1. Mn3Co3AsP2 in P-62m, +4.5% shear strain between [1-100] and [11-20]: DFT (PBE) average nearest-neighbor distance 2.291 Å, minimum first-shell distance around As 2.339 Å, longest As–X distance (X = first-shell neighbor) 2.493 Å
2. Ga₂Al₂PAs₃ in Cm, -1% uniaxial strain along [100]: DFT (PBEsol) hole conductivity effective mass (directional harmonic mean) 0.198 m_e, E_strained − E_unstrained 0.994 meV per atom, stress along the uniaxial loading direction (positive for tension) -1.327 GPa
3. MnBr₂ in P3̄m1, on the lattice of CoBr2: rev-vdW-DF2 average nearest-neighbor distance 2.636 Å, ⟨dNN⟩ (Mn site, 6-fold coordination) 2.636 Å
4. MnFeNi₂ in P4/mmm, -1% biaxial strain in the (001) plane: MEAM (force field) E_strained − E_unstrained 1.600 meV per atom, average in-plane stress (tensile positive) -2.231 GPa